Computed values

crystal & space group & case & method & remark & result \\
\hline
sinoite (Si$_2$N$_2$O) & - & defect pair of a substitutional boron impurity at the silicon site and a substitutional phosphorus impurity at the silicon site (BSi–PSi), charge +1, spin 1/2, about C1 symmetry, nucleus: O with 2 Si at 1.61 to 1.65 Å, 2.69 Å from the atom with the most spin & r2SCAN on HSE06 geometries & not fully relaxed & quadrupole coupling eQVzz/h of ¹⁷O -5.03 MHz; net spin on the atom (in its Voronoi cell) 0.026 electrons \\
rutile SnO2 & P42/mnm & Ga on Sn's site next to Ga on Sn's site, charge -1, spin 1/2, about Cs symmetry, nucleus: O with 2 Ga at 2.17 Å and 1 Sn at 2.18 Å, with the most spin & r2SCAN on HSE06 geometries & - & quadrupole coupling eQVzz/h of ¹⁷O -11.7 MHz; net spin on the atom (in its Voronoi cell) 0.829 electrons \\
baddeleyite-type HfO$_2$ & - & substitutional calcium impurity at the hafnium site (CaHf), charge -1, spin 1/2, about C1 symmetry, nucleus: O with 3 Hf at 2.04 to 2.19 Å, 2.74 Å from the atom with the most spin & PBEsol on HSE06 geometries & this charge is never the stable one; the sign means little, as η is near 1 & quadrupole coupling eQVzz/h of ¹⁷O -1.41 MHz \\
baddeleyite (ZrO$_2$) & - & defect pair of a substitutional fluorine impurity at the oxygen site and fluorine at an interstitial site (F$_\text{O}$–F$_\text{i}$), charge +1, spin 1/2, on the O site with 3 Zr at a mean 2.09 Å, about C1 symmetry, nucleus: O with 3 Zr at 2.06 to 2.16 Å, 2.45 Å from the atom with the most spin & r2SCAN on HSE06 geometries & - & quadrupole coupling eQVzz/h of ¹⁷O -1.62 MHz; net spin on the atom (in its Voronoi cell) 0.120 electrons \\
α-Al$_2$O$_3$ & - & substitutional rhodium impurity at the aluminum site (RhAl), charge -1, spin 1/2, about C1 symmetry, nucleus: O with 3 Al at 1.81 to 1.94 Å and 1 Rh at 2.03 Å, 2.03 Å from the atom with the most spin, mean of 2 alike & r2SCAN on HSE06 geometries & - & quadrupole coupling eQVzz/h of ¹⁷O 2.68 MHz; net spin on the atom (in its Voronoi cell) 0.006 electrons \\
alpha-quartz SiO$_2$ & P3$_2$21 & substitutional rhenium impurity at the silicon site (ReSi), charge +2, spin 1/2, about C2 symmetry, nucleus: O with 1 Si at 1.73 Å and 1 Re at 1.77 Å, 1.77 Å from the atom with the most spin, mean of 2 alike & r2SCAN on HSE06 geometries & - & quadrupole coupling eQVzz/h of ¹⁷O -4.35 MHz; net spin on the atom (in its Voronoi cell) 0.098 electrons \\
HfZrO$_4$ & Pc & defect pair of a substitutional aluminum impurity at the zirconium site and a substitutional yttrium impurity at the hafnium site (AlZr–YHf), polar orthorhombic phase, Hf and Zr in alternate (001) planes, charge -1, spin 1/2, about C1 symmetry, nucleus: O with 1 Al at 2.00 Å, 1 Zr at 2.06 Å and 1 Hf at 2.17 Å, 2.47 Å from the atom with the most spin & r2SCAN on HSE06 geometries & this charge is never the stable one & quadrupole coupling eQVzz/h of ¹⁷O -1.56 MHz; net spin on the atom (in its Voronoi cell) 0.125 electrons \\
wurtzite ZnO & P6$_3$mc & nitrogen at an interstitial site (N$_\text{i}$), charge 0, spin 1/2, about Cs symmetry, nucleus: O with 4 Zn at 1.96 to 1.97 Å, 3.21 Å from the atom with the most spin, mean of 2 alike & HSE06 & the sign means little, as η is near 1 & quadrupole coupling eQVzz/h of ¹⁷O 0.70 MHz; field-gradient asymmetry η 0.93 \\
hexagonal GaN & - & defect pair of a substitutional iron impurity at the gallium site and a substitutional oxygen impurity at the nitrogen site (FeGa–ON), charge +1, spin 5/2, about Cs symmetry, nucleus: O with 3 Ga at 2.02 to 2.04 Å and 1 Fe at 2.03 Å, part of the defect, 2.03 Å from the atom with the most spin & r2SCAN on HSE06 geometries & - & quadrupole coupling eQVzz/h of ¹⁷O 1.15 MHz; net spin on the atom (in its Voronoi cell) 0.117 electrons \\
cubic Y$_2$O$_3$ & Ia-3 & defect pair of a substitutional nitrogen impurity at the oxygen site and a vacant oxygen site (NO–VO), charge 0, spin 1/2, about C1 symmetry, nucleus: O with 4 Y at 2.22 to 2.35 Å, 2.22 Å from the atom with the most spin & r2SCAN on HSE06 geometries & - & quadrupole coupling eQVzz/h of ¹⁷O 0.87 MHz; net spin on the atom (in its Voronoi cell) 0.053 electrons \\
rutile TiO$_2$ & - & defect pair of a substitutional fluorine impurity at the oxygen site and a substitutional fluorine impurity at the oxygen site (FO–FO), charge +1, spin 1/2, about C1 symmetry, nucleus: O with 3 Ti at 1.86 to 2.04 Å, 2.04 Å from the atom with the most spin & DD-PBE0 on HSE06 geometries & this charge is never the stable one; the sign means little, as η is near 1 & quadrupole coupling eQVzz/h of ¹⁷O -1.23 MHz \\
β-Ga2O3 & C2/m & Be on Ga's site next to Ti on Ga's site, charge +1, spin 1/2, on the Ga site with 4 O at a mean 1.84 Å and the Ga site with 6 O at a mean 2.00 Å, about Cs symmetry, nucleus: O with 1 Be at 1.59 Å and 2 Ga at 1.83 to 1.94 Å, 2.68 Å from the atom with the most spin, mean of 2 alike & r2SCAN on HSE06 geometries & - & quadrupole coupling eQVzz/h of ¹⁷O 4.98 MHz; net spin on the atom (in its Voronoi cell) 0.046 electrons \\
B1 MgO & - & defect pair of a substitutional gallium impurity at the magnesium site and hydrogen at an interstitial site (Ga$_\text{Mg}$–H$_\text{i}$), charge -1, spin 1/2, about C3v symmetry, nucleus: O with 6 Mg at 2.03 to 2.19 Å and 1 H at 2.09 Å, 3.7 Å from the atom with the most spin & r2SCAN on HSE06 geometries & this charge is never the stable one & quadrupole coupling eQVzz/h of ¹⁷O 0.98 MHz; net spin on the atom (in its Voronoi cell) 0.025 electrons \\
A-La$_2$O$_3$ & - & defect pair of a substitutional hafnium impurity at the lanthanum site and an oxygen interstitial (Hf$_\text{La}$–O$_\text{i}$), charge +2, spin 1/2, about C1 symmetry, nucleus: O with 1 O at 2.43 Å and 5 La at 2.65 to 2.77 Å, with the most spin & r2SCAN on HSE06 geometries & - & quadrupole coupling eQVzz/h of ¹⁷O -11.1 MHz; net spin on the atom (in its Voronoi cell) 0.657 electrons \\
hafnon (HfSiO$_4$) & - & defect pair of a substitutional aluminum impurity at the silicon site and a substitutional phosphorus impurity at the silicon site (AlSi–PSi), charge +1, spin 1/2, about Cs symmetry, nucleus: O with 1 Si at 1.63 Å and 2 Hf at 2.11 to 2.31 Å, 2.77 Å from the atom with the most spin, mean of 2 alike & r2SCAN on HSE06 geometries & - & quadrupole coupling eQVzz/h of ¹⁷O 2.61 MHz; net spin on the atom (in its Voronoi cell) 0.041 electrons \\
bixbyite In$_2$O$_3$ & Ia-3 & substitutional molybdenum impurity at the indium site (MoIn), charge +1, spin 1, on the In site with 6 O at a mean 2.19 Å, about C2 symmetry, nucleus: O with 1 Mo at 2.01 Å and 3 In at 2.24 to 2.30 Å, 2.01 Å from the atom with the most spin, mean of 2 alike & HSE06 & the sign means little, as η is near 1 & quadrupole coupling eQVzz/h of ¹⁷O 2.78 MHz; field-gradient asymmetry η 0.94 \\
InGaZnO$_4$ & P2/m & substitutional tungsten impurity at the indium site (WIn), Ga and Zn ordered in rows, charge +1, spin 1, on the In site with 6 O at a mean 2.19 Å, about C2h symmetry, nucleus: O with 1 W at 2.02 Å, 1 Zn at 2.04 Å and 2 In at 2.19 to 2.25 Å, 2.02 Å from the atom with the most spin, mean of 4 alike & r2SCAN on HSE06 geometries & sensitive to the k-mesh & quadrupole coupling eQVzz/h of ¹⁷O 0.59 MHz; net spin on the atom (in its Voronoi cell) 0.048 electrons \\